Computed values

r2SCAN meta-GGA run on ordered Mg0.5Hg0.5S (100) in Pna2_1, 7.1 Å film finished: electron affinity χ = 4.10 eV
BEEF-vdW run on Zr4GaGeC2 in P-6m2, neutral germanium-site vacancy (VGe), 32-atom cell, from the pure elements (remark: doubtful: it includes the strain energy of another functional's geometry) finished: ΔE_f = 2.38 eV
r2SCAN+D3(BJ) run on AgSbSe3 in C2/m finished: calculated bandgap = 0.00 eV
r2SCAN+rVV10 run on scandium gallium nitride (Sc6Ga2N) in Fm-3m finished: volume per atom = 18.6 Å^3/atom
r2SCAN meta-GGA run on magnesium cadmium telluride (MgCd2Te3) in Cm, neutral cadmium-site vacancy (VCd) (site 1 of 4), 36-atom cell (remark: doubtful: the moment doesn't fit the electron count, so bands are partly filled on this k-mesh) finished: net spin magnetisation per cell = 0.999 μ_B, maximum site-projected spin moment = 0.166 μ_B
HSE06 hybrid DFT run on MgCd4Se5 in Cm, (010) surface, 8.6 Å film finished: calculated direct band gap = 2.483 eV
r2SCAN meta-GGA run on barium aluminum sulfide (BaAl2S4) in P4/nbm finished: enthalpy of formation = -1.75 eV/atom
r2SCAN+D3(BJ) run on AgGaSTe in I2_12_12_1, tellurium-site bismuth (BiTe), 1 in 8 finished: calculated max. energy gap near E_F = 0.467 eV, calculated energy of the lowest unoccupied state relative to the highest occupied state = 0.000 eV